| Formula | Symmetry | System | Theory | DOS near E<sub>F</sub> (about ±0.4 eV) [states/eV per atom] |
|---|---|---|---|---|
| NiCo<sub>2</sub>Si<sub>6</sub> | P-3m1 | Al substitutional on Co (AlCo), 25% Al substitution | DFT-PBEsol | 0.248 |
| Cu<sub>2</sub>SSe | P3m1 | - | DFT-PBE | 0.357 |